Simulation summary

compound & symmetry & case & method & remark & result \\
\hline
cubic Mg2Sc6C & Fm-3m & N_i⁰ center, 36-atom simulation cell & HSEsol & doubtful: the average over energy may be far from the value at the Fermi level itself, and can even change the other way & density of states N(E) averaged over approximately EF ± 0.4 eV 0.646 states/eV per atom \\
tetragonal HfPt2Ni & P4/mmm & Au_Ni center, 12.5% Au doping & WC & - & density of states N(E) averaged over approximately EF ± 0.4 eV 0.427 states/eV per atom \\
cubic TaTi3C4 & Pm-3m & - & rMS-RPBEl & - & density of states N(E) averaged over approximately EF ± 0.4 eV 0.243 states/eV per atom \\
trigonal YAgAl & P31m & - & optPBE-vdW & - & density of states N(E) averaged over approximately EF ± 0.4 eV 0.605 states/eV per atom \\
tetragonal ordered SrPd2Sn0.5Ge1.5 & P-4m2 & - & SG4 & - & density of states N(E) averaged over approximately EF ± 0.4 eV 0.506 states/eV per atom \\
cubic Nb6RhAu & Pm-3 & - & DFT (PBEsol) & - & density of states N(E) averaged over approximately EF ± 0.4 eV 1.009 states/eV per atom \\
Y2Co2Ga & P4/mbm & - & r²SCAN+rVV10 & - & density of states N(E) averaged over approximately EF ± 0.4 eV 0.789 states/eV per atom; electron spin polarization in an energy window around EF -34.02 %; maximum atom-resolved spin moment 1.389 Bohr magnetons \\
hexagonal Mg2Ni3In & P63/mmc & Mg_In⁰ center, 36-atom simulation cell & OFR2 & - & density of states N(E) averaged over approximately EF ± 0.4 eV 0.694 states/eV per atom \\